crystal; system; functional; remark; result
amorphous InGaZnO4; "Zn atom (with a share of the trapped electrons; neighbours O at 1.92 and 1.95 Å; nearest metal Ga at 2.40 Å; 4.44 Å from the defect) at an O vacancy holding one H (charge -1; as H on metal; the missing O was bonded to 2 Ga and 2 Zn; nearest metals Zn at 2.0 Å, Ga at 2.0 Å, Zn at 2.0 Å, Ga at 2.4 Å and Zn at 3.3 Å)"; LAK ΔSCF on r2SCAN geometries; "not checked against measurements; a learned potential made the glass; metals trap two of the electrons, and in HSE06 such forms are almost never as stable as charge +1; without the cell's charged background, about 0.2 eV higher per unit of positive charge"; Zn 2p BE shift vs. mean Zn BE of the defect-free film 0.22 eV
amorphous SiO2 surface with a coverage of 4.1 OH/nm²; etch step (*O)3SiF + H2(g) → (*O)2SiHF + *OH (H2 breaking the Si-O back bond), Si site with initial bond lengths Si-F 1.58 Å and Si-O 1.60, 1.61, 1.63 Å, breaking the 1.63 Å bond, 1.45 nm² cell; r2SCAN+rVV10; "one patch of a glass that a learned potential made; one site of one small amorphous model; the reference surface relaxed to a lower form; the surface is metastable, as it has a lower form; charges from the smooth valence density"; "net Bader charge on the O atom involved in the reaction at the transition state -1.50 e; net Bader charge on the Si atom involved in the reaction at the transition state 3.20 e"
initially bare monoclinic HfO2(-111), after replacing 6.9 O per nm² by 2 Cl each; 1.31 nm² cell; r2SCAN+rVV10; a rebuilt layer, which a real surface needn't reach; "mean Bader charge before the modification, lifted surface Hf bonded to 5 Cl of the added atoms 2.69 e; Bader charge after modification (mean), lifted surface Hf bonded to 5 added Cl 2.42 e"
the reaction Ru(acac)2(CO)2* → Ru(CH3C(O)CHC(CH2)O)(acac)(CO)2* + H* on Ru(0001) precovered with 15.7 Si per nm²; 1.59 nm² cell, acac: acetylacetonate; rev-vdW-DF2; "this method puts whole depositions too far uphill; an adsorbed state may be short-lived; the search may have missed a lower arrangement of the layer"; ΔEr (each adsorbed species calculated separately) -2.30 eV
bare Si(001) slab with the (2×1) reconstruction; "band of the symmetric Si-Cl stretch of Cl bonded to Si (mixed with the Si-Si stretch of SiH bonded to two Cl and Si; one mode per cell) at the reacting site after the step SiH2Cl2(g) → SiHCl2* + H* (at the two atoms of one dimer (bare Si and bare Si)), cell area 2.4 nm²"; rev-vdW-DF2; the product may have lower forms; mean bond distance of the stretching bonds 2.071 Å
gaseous TaMeF4; -; PBE0-D3(BJ); -; "r(Ta-C) between the central atom and the ligand 2.119 Å; shortest Ta-F bond length (center to ligand) 1.850 Å; r_max(Ta–F), central atom to ligand 1.876 Å; q(Ta) of the central atom, IAO 2.10 e; net Bader charge on the Ta center 3.03 e"